Simulation summary

## pristine (100) surface of TiN, reaction Cu(dmap)2 → Cu(dmap)* + dmap* (Cu(dmap)2 = bis(1-dimethylamino-2-propoxo)copper), 1.78 nm² cell, gas at 10 Pa
transition-state theory on r²SCAN+rVV10 results
remark: this method missed its lab check on sticking probabilities; a higher saddle may lie on the way; a lower path may exist; a structure isn't fully relaxed; the adsorbed molecule has a nearly broken bond; the product can fall back, so it assumes a further step that takes 1 s
log10 of the net rate per site in s⁻¹, ignoring competing reactions (150 °C): -3.0
log10 of the net rate per site in s⁻¹, ignoring competing reactions (250 °C): -2.4
log10 of the net rate per site in s⁻¹, ignoring competing reactions (350 °C): -2.0
log10 of the net rate per site in s⁻¹, ignoring competing reactions (450 °C): -1.7